When the point defect V_N in monoclinic Hf3O3N2 (Cm, no. 8) (site 2a at 0.82 0 0.06) is calculated with HSE06 (remark: further charges may be stable), the transition level ε(0/−) measured from the VBM is 4.27 eV and the transition level ε(0/−) measured down from the CBM is 0.27 eV.
When the point defect N_Te in monoclinic CsAgHfTe3 (cesium silver hafnium telluride) (P21/m, no. 11) (site 2e at 0.53 0.25 0.87, in the growth that favours it most) is calculated with r²SCAN+rVV10 with HSE06 band edges, the defect formation energy at the valence band maximum (q = 0) is 1.13 eV and the defect formation energy at the valence band maximum (q = -1) is 1.16 eV.
We ran r²SCAN+rVV10 with HSE06 band edges on the point defect Cd_Te in tetragonal MgCdTe2 (magnesium cadmium telluride) (P-4m2, no. 115) (remark: further charges may be stable) and found that its ZPL position for electron capture by a center of charge +1 is 1.22 eV, its relaxation energy for electron capture in charge state +1 is 0.88 eV, its mean phonon energy ħω for electron capture at q = +1 is 10 meV, its Huang–Rhys factor S (lower bound, electron capture, q = +1) is 84.1 and its classical energy barrier to non-radiative electron capture by the defect in charge state +1 is 0.03 eV.
When the (10-10) surface plane of hexagonal intermetallic DyPdIn (P-62m, no. 189) (outermost layer In, subsurface Pd and, on the other side, outermost layer DyPdIn, subsurface In) is calculated with r2SCAN, the averaged surface energy E_surf is 1.33 J/m2 and the isotropic part of the mean tensile surface stress is 1.1 N/m.
When the point defect F_O in orthorhombic Mg2SeO3F2 (Pnma, no. 62) (site 4c at 0.16 0.25 0.1) is calculated with r²SCAN with HSE06 band edges, the emission linewidth at 300 K for electron capture by the +1 charge state is 0.95 eV.
When the (010) surface plane of triclinic Ba2V2O7 (barium vanadium oxide) (P-1, no. 2) (outermost layer O, subsurface O, O, O and BaO) is calculated with r2SCAN, the perpendicular relaxation of the outermost oxygen atoms away from the slab's central plane is 0.05 angstrom.
We ran r²SCAN with HSE06 band edges on the point defect V_O in tetragonal ThOSe (P4/nmm, no. 129) (remark: further charges may be stable) and found that its number of unpaired electrons (q = +2) is 0.00, its number of unpaired electrons (q = +1) is 1 and its number of unpaired electrons (q = 0) is 0.00.
We ran r²SCAN on a learned potential's paths on Zn migration by the vacancy mechanism in Zn2Ti3O8 (P4332) (charge: 2, path: the easiest) and found that its migration energy is 0.54 eV.
When a configurationally random alloy of LuMn0.5Ni0.5O3 (Pnma, no. 62) is calculated with r²SCAN+U, the heat of mixing is -56.1 meV per atom, the alloy interaction parameter is -1.123 eV per shared site, the spin magnetisation per atom is 0.50 μB/atom, the volumetric mass density is 8.80 g/cm³ and the departure of the cell volume from Vegard's law (positive if larger) is -0.9 %.
We ran r²SCAN with HSE06 band edges on the point defect Pm_Mg in triclinic Mg2B2O5 (P-1, no. 2) (site 2i at 0.23 0.21 0.35) (remark: 4f levels left out) and found that its transition level ε(+/0) measured from the VBM is 5.48 eV, its transition level ε(+/0) measured down from the CBM is 1.69 eV, its transition level ε(0/−) measured from the VBM is 5.49 eV, its transition level ε(0/−) measured down from the CBM is 1.68 eV, its transition level ε(−/3−) measured from the VBM is 6.43 eV and its transition level ε(−/3−) measured down from the CBM is 0.74 eV.
We ran r²SCAN with HSE06 band edges on the point defect Li_Ag in hexagonal AgCoO2 (silver cobalt oxide) (P63/mmc, no. 194) (site 2a at 0 0 0, in the growth that favours it most) and found that its defect formation energy at the valence band maximum (q = 0) is 1.32 eV.
We ran r²SCAN+rVV10 with HSE06 band edges on the point defect V_S in ottemannite Sn2S3 (Pnma, no. 62) (site 4c at 0.28 0.25 0.71, in the growth that favours it most) (remark: further charges may be stable) and found that its formation energy (EF = Eg/2) is 1.22 eV.
When the point defect F_Se in monoclinic ScYO2Se (P21/m, no. 11) is calculated with HSE06, the transition level ε(+/0) measured from the VBM is 2.73 eV and the transition level ε(+/0) measured down from the CBM is 0.52 eV.
When the dilute point defect B_N in tetragonal La3V2N6 (lanthanum vanadium nitride) (I4/mmm, no. 139) is calculated with r2SCAN, the dissolution energy at saturation is 2.78 eV and the volume change of the host lattice is 6.3 Å³ per solute atom.
We ran r²SCAN with HSE06 band edges on the point defect C_O in orthorhombic MgSeO4 (Cmcm, no. 63) (site 8g at 0.25 0.47 0.25, in equilibrium with the phases into which the crystal would decompose) and found that its formation energy (EF = Eg/2) is 5.78 eV.
When the (011) surface plane of orthorhombic intermetallic Sc4AgAl3 (Pmmm, no. 47) (outermost layer ScAl, subsurface ScAl and ScAl and, on the other side, outermost layer ScAg, subsurface ScAl) is calculated with r2SCAN, the averaged surface energy E_surf is 1.55 J/m2 and the isotropic part of the mean tensile surface stress is 1.9 N/m.